Computed values

At the RPBE level, S substituting for Si at the coincidence interface of tetragonal WSi2(110) with Ti-terminated TiN(111) (solute coverage 1 atom per 0.71 nm², 4:9 coincidence cell, 0.2° rotation, TiN strained 1.2% and 0.4%) (remark: not checked against measurements; an idealized interface, with no sites tried inside the TiN) shows a segregation energy from a substitutional site in bulk WSi2 (negative if bound) (most stable site) of -1.48 eV.
According to DFT (PBEsol), Ru_W at the (211) twin boundary in C11b WSi2 (area per solute atom of 0.85 nm²) (remark: not checked against measurements) has a segregation energy from a substitutional site in bulk WSi2 (negative if bound) (most stable site) of -0.72 eV.